First-principles data

HSE06 on r2SCAN geometries run on silicon carbide [P63mc], Ni_Si at the Si core of the basal-plane 90° Shockley partial dislocation, 4H polytype, Burgers vector 1/3⟨1-100⟩, line along ⟨11-20⟩, glide plane (0001), core structure: glide set, with the double-period reconstruction, one defect per 12.3 Å of line (remark: the same calculation in r2SCAN missed its lab check in Si) finished: binding energy to the dislocation in charge state -1 (positive = attractive) = 1.94 eV, binding energy to the dislocation in charge state +1 (positive = attractive) = 3.16 eV, binding energy to the dislocation in charge state 0 (positive = attractive) = 2.66 eV
r2SCAN meta-GGA run on silicon [Fd-3m], B dopant at an Si lattice site, 1/2⟨110⟩{001} Lomer edge dislocation,, Burgers vector 1/2⟨110⟩, line along ⟨110⟩, glide plane (001), core structure: 5/7 ring, one defect per 15.4 Å of line (remark: this method missed its lab check; may be wrong, to judge by measurements; the crystal between the cell's cores is strongly sheared) finished: binding energy to the dislocation in charge state -1 (positive = attractive) = 0.85 eV
HSE06 on r2SCAN geometries run on gallium arsenide [F-43m], C_As at the As core of the Lomer edge dislocation, Burgers vector 1/2⟨110⟩, line along ⟨110⟩, glide plane (001), core structure: 5/7 ring, one defect per 16.0 Å of line (remark: the same calculation in r2SCAN missed its lab check in Si; includes the potential of a charged line, which depends on the cell; the crystal between the cell's cores is strongly sheared) finished: binding energy to the dislocation in charge state -1 (positive = attractive) = 1.47 eV
DFT (PBEsol) run on tungsten [Im-3m], W-site Ag impurity at the mixed dislocation (b = 1/2⟨111⟩, character angle 71°), slip vector 1/2⟨111⟩ on (110), line sense along ⟨111⟩, one defect per 8.2 Å of dislocation length (remark: the same calculation in r2SCAN missed its lab check) finished: dislocation binding energy Eb (Eb > 0 means attraction) = 1.07 eV
r2SCAN meta-GGA run on Ge [Fd-3m], B on Ge's site at the 90° Shockley partial, Burgers vector 1/6⟨112⟩, line along ⟨110⟩, glide plane (111), core structure: glide set, with the double-period reconstruction, one defect per 16.1 Å of line (remark: this method missed its lab check in Si) finished: binding energy to the dislocation in charge state -1 (positive = attractive) = 0.36 eV
RPBE on PBEsol geometries run on copper [Fm-3m], Mn_Cu at the 60° 1/2⟨110⟩ dislocation, slip vector 1/2⟨110⟩ on (111), line sense along ⟨110⟩, one defect per 7.6 Å of dislocation length (remark: the same calculation in r2SCAN missed its lab check) finished: dislocation binding energy Eb (Eb > 0 means attraction) = 0.10 eV
RPBE on PBEsol geometries run on Al [Fm-3m], Cu on Al's site at the 1/2⟨110⟩ edge dislocation, Burgers vector 1/2⟨110⟩, line along ⟨112⟩, glide plane (111), one defect per 9.8 Å of line (remark: the same calculation in r2SCAN missed its lab check) finished: dislocation binding energy Eb (Eb > 0 means attraction) = 0.17 eV
RPBE on PBEsol geometries run on Mo [Im-3m], interstitial F at the 1/2⟨111⟩ screw dislocation, Burgers vector 1/2⟨111⟩, line along ⟨111⟩, one defect per 8.1 Å of line (remark: the same calculation in r2SCAN missed its lab check in other metals) finished: dislocation binding energy Eb (Eb > 0 means attraction) = 1.42 eV
RPBE on PBEsol geometries run on rhodium [Fm-3m], C_i at the 1/2⟨110⟩ 60° dislocation, slip vector 1/2⟨110⟩ on (111), line sense along ⟨110⟩, one defect per 8.0 Å of dislocation length (remark: the same calculation in r2SCAN missed its lab check in other metals) finished: dislocation binding energy Eb (Eb > 0 means attraction) = 0.62 eV
HSE06 on r2SCAN geometries run on GaN [P63mc], Al on Ga's site at the threading edge (a-type) dislocation, Burgers vector 1/3⟨11-20⟩, line along [0001], glide plane (1-100), core structure: 5/7 ring, one defect per 10.4 Å of line (remark: the same calculation in r2SCAN missed its lab check in Si) finished: binding energy to the dislocation in charge state 0 (positive = attractive) = 0.19 eV
RPBE on PBEsol geometries run on iridium [Fm-3m], substitutional Ar on the Ir site at the 1/2⟨110⟩ edge dislocation, slip vector 1/2⟨110⟩ on (111), line sense along ⟨112⟩, one defect per 9.4 Å of dislocation length (remark: the same calculation in r2SCAN missed its lab check in other metals; the core shifts or is rebuilt, so it depends on the defects' spacing) finished: dislocation binding energy Eb (Eb > 0 means attraction) = 3.27 eV
RPBE on PBEsol geometries run on ruthenium [P63/mmc], vanadium on the ruthenium site at the prism-plane a-type edge dislocation, b = 1/3⟨11-20⟩, ξ ∥ [0001], gliding on (1-100), periodic images of the defect 8.5 Å apart along the line (remark: the same calculation in r2SCAN missed its lab check in other metals) finished: dislocation binding energy Eb (Eb > 0 means attraction) = 0.47 eV
r2SCAN on PBEsol geometries run on tantalum [Im-3m], Bi_Ta at the 1/2⟨111⟩ screw dislocation, b = 1/2⟨111⟩, line direction ⟨111⟩, defect spacing of 8.5 Å along the line (remark: this method missed its lab check) finished: dislocation binding energy Eb (Eb > 0 means attraction) = 0.10 eV